At the rev-vdW-DF2 level, Al(C₂H₅)₂Cl surface species on an Al₃Ti(110) slab with aluminum termination (remark: some starts fell apart, so it may be short-lived) shows a nearest-neighbour distance from adsorbate Al to surface Al of 2.98 Å, a shortest Al-Ti distance (adsorbate Al, surface Ti) of 3.07 Å, a shortest Cl-Al distance (adsorbate Cl, surface Al) of 2.32 Å, a maximum Al–C bond distance in the adsorbate of 2.03 Å, a d_C–C of the adsorbed species of 1.54 Å and an Al–Cl bond length in the adsorbate of 2.48 Å.
At the PBEsol ΔSCF on r²SCAN+rVV10 geometries level, a C atom (bonded to 2 C and O) of intact adsorbed acetylacetone (enol) on unpassivated germanium (100) in the p(2×2) tilted-dimer structure (coverage 0.78 per nm²) (remark: not checked against measurements; less sure, as electrons probably drifted into a level that the hole pulls down) shows a C 1s XPS chemical shift with respect to the C atom of gaseous acetylacetone that is bonded to O and 2 C and lies 1.25, 1.43 and 1.50 Å from its non-hydrogen neighbours of -2.47 eV.
At the r²SCAN on HSE06 geometries level, the (Al(Si) + In(Si)) complex in diamond cubic silicon (charge -1, spin 1/2, about C3v symmetry, nucleus: Si with 4 Si at 2.35 to 2.36 Å, 3.68 Å from the atom with the most spin, mean of 3 alike) shows a Voronoi atomic spin population ρ of 0.028 electrons.
According to r²SCAN+rVV10//rev-vdW-DF2, the bond-breaking step that turns adsorbed SiH₃Cl into adsorbed SiH₃ plus chlorine adatom on Co/Si-terminated CoSi(100) (remark: the same calculation in rev-vdW-DF2 missed its lab check; it probably has a faster way to split; the slab's lower magnetic state isn't used) has an activation energy from the adsorbed reactant of 0.44 eV and an ETS − E(gas-phase reactant) of -1.34 eV.
According to r²SCAN+rVV10, the reaction N-H* + MoCl5 → N-MoCl4* + HCl at a full inhibitor layer of 1,2,4-triazole (bound by triazole + NH2* → C2H2N3* + NH3; 3.4 per nm²), less one molecule per cell, on amorphous Si3N4 with 4.3 NH2 and 4.3 NH per nm² (1.16 nm² cell) (remark: an unconfirmed saddle; one patch of a glass that a learned potential made; the slab has a lower form) has a d(Mo–N) of the reacting pair at the TS of 1.97 Å, a reacting N-H distance at the transition state (shorter of two) of 1.79 Å, a d_long(N-H) of the reacting pairs at the TS of 2.99 Å, a d(Mo–Cl) of the reacting pair at the TS of 3.14 Å and a d(H–Cl) of the reacting pair at the TS of 1.33 Å.
According to HISS, a Ruᵢ center in m-hafnium oxide (net spin 1 μB at charge +3 and 2 μB at charge +2) (remark: a lower electronic state was found; the spin is unsure; such values missed their lab check) has a Franck–Condon relaxation energy in charge state +3 after a vertical transition from charge state +2 of 1.52 eV, a S (q = +3, from the q = +2 geometry) of 41, an effective harmonic phonon energy of the q = +3 potential energy curve in the +3/+2 configuration coordinate diagram of 32 meV, a Franck–Condon relaxation energy in charge state +2 after a vertical transition from charge state +3 of 2.39 eV, a S (q = +2, from the q = +3 geometry) of 58 and an effective harmonic phonon energy of the q = +2 potential energy curve in the +3/+2 configuration coordinate diagram of 39 meV.
At the DD-RSH-CAM level, a Bi(In) center in cubic indium arsenide [F4̄3m] (remark: a charge may not be stable; a lower state may be missing; this method missed its lab check on levels) shows a ZPL (e⁻ capture at q = +2) of 0.32 eV, a reorganisation energy λ for electron capture by a centre of charge +2 of 0.15 eV, a mean phonon energy ħω for electron capture at q = +2 of 22 meV, a lower bound to the Huang-Rhys S factor for electron capture at a centre in charge state +2 of 6.9 and a configuration-coordinate crossing-point barrier for electron capture by the +2 charge state of 0.05 eV.
At the r²SCAN+rVV10 level, a slab model of the monoclinic ZrO₂ (110) surface (P21/c, free-standing, 5 cation layers) (bare) (remark: not checked against measurements) shows an effective coordination number (ECoN) of cation layer 1 from the higher-vacuum-level surface of 4.5, an effective coordination number (ECoN) of cation layer 2 from the higher-vacuum-level surface of 6.7, an effective coordination number (ECoN) of cation layer 3 from the higher-vacuum-level surface of 6.7, an effective coordination number (ECoN) of cation layer 4 from the higher-vacuum-level surface of 6.4 and an effective coordination number (ECoN) of cation layer 5 from the higher-vacuum-level surface of 5.3.
At the r²SCAN level, the intrinsic-type stacking fault on the (111) plane of silicon carbide (SiC) [F4̄3m] shows a planar fault energy of 17.1 mJ/m² and an unrelaxed fault energy of 18.9 mJ/m².
According to RPBE//r²SCAN+rVV10, an inhibitor layer of bis(dimethylamino)dimethylsilane (bound by SiMe2(NMe2)2 → SiC6H17N2* + ½ H2) on bare Cu(111) surface (1.48 nm² cell) (remark: r2SCAN+rVV10 missed its lab check on layers' densities and losses; the full layer is unfavourable at 200 °C and 100 Pa; this layer may not form) has a coverage at saturation, defined by site exhaustion or by further molecules gaining over 0.5 eV less than the first of 2.7 molecules per nm².
At the B2GP-PLYP-D3(BJ)//ωB97X-D3(BJ) level, dissociative ionization of gaseous ZrBr₃ into ZrBr₂ + Br⁺ + 2 e⁻ by electron impact (remark: not checked against measurements) shows a reaction threshold energy from thermochemistry at 0 K of 16.31 eV.
According to rev-vdW-DF2, the sublimation 1/2 Ga2(C6H9F3NO)2(Me)4(s) → GaC8F3H15NO(g) (C6H9F3NO has SMILES CC(C)(C)N=C([O-])C(F)(F)F) (molecular crystal, space group P21/c, 2 formula units per primitive cell, hypothetical packing copied from the Al analogue, an ordered model of a disordered crystal) (remark: this method missed its lab check on differences between like compounds; this functional's sublimation energies depend on the pseudopotentials) has a ΔE_sub (static, no vibrations) of 84.6 kJ/mol and an enthalpy of sublimation at 298 K, estimated as the static sublimation energy minus 2RT of 79.7 kJ/mol.